First-principles data

| formula | symmetry | system | functional | remark | result |
|---|---|---|---|---|---|
| wet-etch step in which aqueous F⁻ together with NH4⁺ breaks the Si-O bond of Si(OSiH3)(OH)F-OSiH3 (cluster model for SiO2) | - | reactants plus 3 explicit H2O, preformed etchant complex conc. 1 M, associative mechanism, alt. to lowest path found | ωB97M-V/C-PCM//B3LYP-D4 | this method missed its lab check | activation free energy at 25 °C (largest rise from the reactants or any earlier minimum) 65.0 kJ/mol |
| F⁻ attack with NH4⁺ on the Ge-Ge bond of Ge(OH)3-GeH3 in aqueous solution (germanium cluster model) | - | reactants plus 3 explicit H2O, preformed etchant complex conc. 1 M, associative mechanism | ωB97M-V/SMD//B3LYP-D4 | this method missed its lab check | electronic energy of the product complex relative to the isolated reactants -10.3 kJ/mol |
| the gas-phase dissociative ionization e⁻ + Sn(hmds)(OH) → Sn(OH)⁺ + hmds + 2 e⁻ | - | hmds: bis(trimethylsilyl)amido | PBE0-D3(BJ)//ωB97X-D3(BJ) | not checked against measurements | thermochemical threshold Eth(0 K) 10.16 eV |
| the reaction Rh(acac)(CO)2* + H* → Rh(CO)2* + Hacac* on Rh(100) | - | Hacac: acetylacetone (enol), acac: acetylacetonate | r2SCAN+rVV10//rev-vdW-DF2 | this method puts whole depositions too far uphill | energy of reaction with all species adsorbed separately 0.25 eV |
| amorphous oxide of Ga and Zn in the atomic ratio 5:1 | - | O atom (bonded to 2 Ga and 1 Zn; 2.94 Å from the defect) at an O vacancy (charge +2; the missing O was bonded to 3 Ga; nearest metals Ga at 2.2 Å, Ga at 2.3 Å, Ga at 2.4 Å, Ga at 2.9 Å and Ga at 3.3 Å) | DFT (r2SCAN) | not checked against measurements; a learned potential made the glass; without the cell's charged background, about 0.2 eV higher per unit of positive charge; with the core hole its sign may differ | O 1s binding energy shift without final-state effects, relative to the O average in the defect-free film 0.56 eV; initial-state O 1s core-level binding energy shift relative to the same atom in the defect-free structure 0.17 eV |
| amorphous Ga-Zn oxide (Ga:Zn = 1:2) | - | Zn atom (bonded to 4 O; 2.29 Å from the defect) at interstitial H (charge -1; as H on metal; nearest metals Zn at 1.6 Å, Zn at 1.7 Å, Zn at 2.3 Å, Zn at 2.5 Å and Ga at 2.9 Å) | DFT (r2SCAN) | not checked against measurements; a learned potential made the glass; usually not the lowest form at this charge; without the cell's charged background, about 0.2 eV higher per unit of positive charge; with the core hole its sign may differ | Zn 1s binding energy shift without final-state effects, relative to the Zn average in the defect-free film -0.55 eV; initial-state Zn 1s core-level binding energy shift relative to the same atom in the defect-free structure -0.06 eV |
| tetragonal Ti2CN | No. 141 | N-site Pt, ordered phase of the alloy | optB86b-vdW on r2SCAN geometries | not checked against measurements | solution energy of Pt relative to bulk Pt and N2 6.73 eV |
| zincblende gallium phosphide | No. 216 | complex formed by P-site Te and interstitial H, charge +1, spin 1/2, about Cs symmetry, nucleus: Te with 4 Ga at 2.62 to 2.66 Å and 1 H at 2.64 Å, part of the defect, 5.98 Å from the atom with the most spin | hybrid DFT (HSE06) | this charge is never the stable one; the isotropic part lacks core polarization; in a test radical the isotropic part was over 25% off the all-electron value | smallest-magnitude eigenvalue of the ¹²⁵Te hyperfine tensor A -1.79 MHz; intermediate-magnitude principal value of the ¹²⁵Te hyperfine tensor 12.2 MHz; ¹²⁵Te hyperfine coupling, principal component largest in absolute value 20.2 MHz |
| β-gallium oxide | - | complex formed by Ga-site Be and Ga-site Zr, charge +1, spin 1/2, on the Ga site with 4 O at a mean 1.84 Å and the Ga site with 6 O at a mean 2.00 Å, about C1 symmetry, nucleus: Ga with 4 O at 1.83 to 1.88 Å, 3.35 Å from the atom with the most spin | hybrid DFT (HSE06) | the isotropic part lacks core polarization | gallium-69 hyperfine parameter along the principal axis of weakest coupling -2.43 MHz; ⁶⁹Ga A-tensor eigenvalue of intermediate magnitude -3.57 MHz; gallium-69 hyperfine parameter along the principal axis of strongest coupling -3.77 MHz |
| one iridium atom incorporated on the aluminum sublattice in the outermost plane of the aluminum-terminated (110) face of Al3Ta | - | - | rev-vdW-DF2 | this method missed its lab check on pure metals | formation energy of substitutional Ir on the Al site (referenced to the elemental solids) 0.20 eV; ΔE_seg (this site minus the equivalent site at 5.3 Å depth) 0.36 eV |
| monoclinic indium aluminum nitride (InAl7N8) | No. 8 | In-site Ce, ordered phase of the alloy | DFT (r2SCAN) | - | number of unpaired electrons in the +1 charge state 0.0; number of unpaired electrons in the 0 charge state 1; Ce site-projected magnetic moment inside the PAW augmentation sphere, defect charge 0 0.82 Bohr magnetons |
| monoclinic hafnium oxide | No. 14 | complex formed by Hf-site Zr and interstitial N, charge 0, spin 1/2, about C1 symmetry, nucleus: Zr with 7 O at 2.05 to 2.32 Å and 1 N at 2.73 Å, part of the defect, 2.73 Å from the atom with the most spin | hybrid DFT (HSE06) | this charge is never the stable one; the isotropic part lacks core polarization | ⁹¹Zr anisotropic hyperfine coupling constant b (A∥ = a + 2b) -0.69 MHz |
| cubic platinum dialuminide | No. 225 | vacancy-mediated migration of Ir, at an Al lattice site with a paired Al vacancy, rich limits bounded by the pure elements or by spontaneously forming vacancies, no competing compounds included | RPBE on r2SCAN geometries | the same calculation in r2SCAN missed its lab check; diffusion in real samples may be far faster | Pt-rich activation energy for diffusion via equilibrium vacancies 1.92 eV; Al-rich activation energy for diffusion via equilibrium vacancies 3.24 eV |
| tungsten | No. 229 | periodically ordered alloy containing 1 Cr_W per 16 W lattice sites, W15Cr (Pm-3m), neutral cell | DFT (r2SCAN) | - | average lattice constant a (per host unit cell) 3.151 Å |
| amorphous oxide of Ga and Zn in the atomic ratio 1:5 | - | O atom (bonded to 4 Zn; 3.82 Å from the defect) at interstitial H (charge -1; as a hydroxyl; nearest metals Zn at 2.2 Å, Zn at 2.4 Å, Zn at 2.4 Å, Zn at 2.4 Å and Zn at 2.8 Å) | LAK on r2SCAN geometries | such values missed their lab check; a learned potential made the glass; it may ionize in a larger cell; metals trap two of the electrons, and in HSE06 such forms are almost never as stable as charge +1; includes a lasting rearrangement of the glass; the sign means little, as η is near 1 | ¹⁷O quadrupolar coupling constant C_Q 1.76 MHz |
| intermediate of the gas-phase reaction Ru(EtCp)(dmpd) + Si(NH2)4 → Ru(EtCp)(NH2) + Si(NH2)3(CH(C(CH2)(CH3))2) | - | singlet, with both the old and the new bonds; second reactant: a molecular model of an amino group; surface modeled: silicon nitride; dmpd: 2,4-dimethylpentadienyl | PW6B95-D3(BJ)//ωB97X-D3(BJ) | not checked against measurements | H(298 K) − ΣH(free reactants, 298 K) 106.6 kJ/mol |